## amorphous InGaZnO4, O atom (bonded to 1 In, 1 Ga and 1 Zn; 2.95 Å from the defect) at an O vacancy holding one H (charge -1; as H on metal; the missing O was bonded to 2 Ga and 1 Zn; nearest metals Ga at 1.9 Å, Zn at 2.1 Å, Ga at 2.7 Å, Ga at 3.1 Å and Zn at 3.4 Å)
LAK on r2SCAN geometries results
remark: such values missed their lab check; a learned potential made the glass; it may ionize in a larger cell; metals trap two of the electrons, and in HSE06 such forms are almost never as stable as charge +1
¹⁷O NMR quadrupolar coupling parameter C_Q: 3.35 MHz